DFT results

Within ωB97X-D3(BJ), the encounter complex for gas-phase conversion of Sn(C2H5)2(CH3)2 and Zn(C2H5)2 into Sn(C2H5)3(CH3) and Zn(C2H5)(CH3) by ligand exchange (total electron spin 0) is found to have a r_Sn–C (bond cleaved in the reaction) of 2.14 Å, a Mayer bond index of the Sn-C bond that the reaction cleaves of 1.02, a r_Zn–C (bond cleaved in the reaction) of 1.96 Å, a Mayer bond index of the Zn-C bond that the reaction cleaves of 0.98, a tin–carbon distance for the bond that the reaction forms of 3.87 Å and a MBO of the Sn–C bond that forms in the reaction of 0.00.